Task: estimate the r²SCAN result for La3AuGa2 in P4/mmm (-0.75% biaxial strain in the (001) plane).
Answer: lowest zone-centre optic mode frequency (negative when imaginary) 45.75 cm-1

Task: estimate the PBEsol+D3(BJ) result for CdI2-type SiS2 (under uniaxial strain of +1% in the [11-20] direction).
Answer: lowest zone-centre optic mode frequency (negative when imaginary) 249.9 cm-1

Task: estimate the B3LYP result for CdB2O4 in Cccm.
Answer: lowest zone-centre optic mode frequency (negative when imaginary) 21.19 cm-1

Task: estimate the GGA-PBEsol result for CoNi2Ga in P4/mmm (on the lattice of PtNi2Ga).
Answer: lowest zone-centre optic mode frequency (negative when imaginary) 122.2 cm-1

Task: estimate the PET-MAD-S 1.6+D3(BJ) (machine-learned potential) result for Bi2STeBr2 in P3m1 (constrained to the Bi2STeCl2 lattice).
Answer: lowest zone-centre optic mode frequency (negative when imaginary) 26.56 cm-1

Q: What does r²SCAN give for stannite-type CdCu2GeTe4 (under uniaxial strain of +1.6% in the [001] direction)?
A: The lowest zone-centre optic mode frequency (negative when imaginary) is 44.63 cm-1.

Task: estimate the SevenNet-0+D3(BJ) (machine-learned potential) result for CsKH2Cl4 in I422.
Answer: lowest zone-centre optic mode frequency (negative when imaginary) -753.9 cm-1

Task: estimate the HSE result for CrB-type ScSi in Cmcm (-1% uniaxial strain along [010]).
Answer: lowest zone-centre optic mode frequency (negative when imaginary) 195.2 cm-1